Computed values

compound & space group & case & functional & remark & phonon frequency f_50 at 50% of the accumulated κph [THz] & phonon mean free path at 50% cumulative thermal conductivity [nm] \\
\hline
beta-gallium oxide & C2/m, #12 & P incorporated on the O sublattice (P_O), O site (CN = 3, 2 tetrahedral Ga neighbors), Q = -1, P off-site after relaxation, w/o free-carrier scattering, defect conc. 1E20/cm3, temp. 300 K, relaxation-time approx. & PBEsol (partly with r2SCAN force constants) + T-matrix and Boltzmann transport & the same calculation in r2SCAN missed its lab check on dopants that give free carriers; the defect's scattering is probably a little low & 2.0 & 71 \\
3C-SiC & - & Mn on C's site, charge +1, 2 unpaired electrons, Mn relaxed off the site, like an interstitial beside a vacancy, no free-carrier scattering, 1e20 defects/cm³, 300 K, relaxation-time approximation & PBEsol (partly with r2SCAN force constants) + T-matrix and Boltzmann transport & the same calculation in r2SCAN missed its lab check on dopants that give free carriers; the defect's scattering is probably a little low; leaves out scattering by the defect's spin or reorientation; may not be converged in the phonon mesh; from a small supercell, whose images affect the defect strongly & 1.8 & 2900 \\
wurtzite aluminum nitride & P6₃mc, #186 & Ta incorporated on the Al sublattice (Ta_Al), defects of charge +2 at 1×10²⁰ cm⁻³, 300 K, single-mode relaxation time approximation, no scattering by free electrons or holes & HSE06 (partly with r2SCAN force constants) + T-matrix and Boltzmann transport & the same calculation in r2SCAN missed its lab check on dopants that give free carriers; the defect's scattering is probably a little low & 6.7 & 42 \\
zinc-blende indium phosphide & F4̄3m, #216 & Y incorporated on the In sublattice (Y_In), 1e20 neutral defects per cm³ at 300 K, in the relaxation time approximation & r2SCAN + T-matrix and Boltzmann transport & this method missed its lab check & 1.3 & 200 \\